Calculated properties

PtCuSn6 [R-3]; PET-OMAD-S (machine-learned potential); elastic stiffness constant C44: 20.79 GPa; isotropic Poisson ratio (VRH): 0.387; polycrystalline longitudinal elastic wave velocity vl: 3.214 km/s; transverse wave speed cT in a polycrystalline solid: 1.381 km/s; θD from the mean sound velocity: 162.4 K